Simulation summary

Compound & Symmetry & Case & Method & Remark & Result & measured \\
\hline
yttrium silver indium sulfide Y₃Ag₄InS₈ & C2/m & Co atom occupying an Ag lattice site (Co_{Ag}) (site 1 of 3), 1 out of 8 & PBEsol & doubtful & net spin moment of the cell 2.004 μB & - \\
Sc5GeTe4 & I4/m & (100) surface, 18.2 Å film & LDA & doubtful: it includes the strain energy of another functional's geometry & surface energy 0.95 J/m² & - \\
cesium rubidium oxide CsRbO & R3m & (112̄0) slab, film 4.1 angstroms in thickness & LDA & - & electron affinity 1.56 eV & - \\
niobium tungsten molybdenum sulfide Nb₂WMo₂S₁₀ & - & Fe atom occupying a Mo lattice site (Fe_{Mo}) (site 2 of 2) in a sheet, 1 out of 4 & r²SCAN & - & calculated widest gap near the Fermi level 0.407 eV; calculated gap between filled and empty levels 0.000 eV & - \\
Ag2GeTe3 & Imm2 & (100) surface, 8.9 Å film & HSE12s+SOC & - & calculated band gap 0.95 eV & bulk Ag2GeTe3 (phase not stated): band gap = 0.25 eV (thermal gap, transport) \\
Ca-Pd-Pt-Au compound CaPdPtAu₄ & I4̄m2 & - & r²SCAN+SOC & - & calculated band gap 0.00 eV & - \\
Ir8Pt & I4/mmm & (101) surface, 13.9 Å film & HSE03 & - & calculated band gap 0.00 eV & - \\
ordered GaP₀.₂₅Sb₀.₇₅ & P4̄3m & - & PBEsol+D3(BJ) & - & density of states within about 0.4 eV of the Fermi level 0.046 states/eV per atom & - \\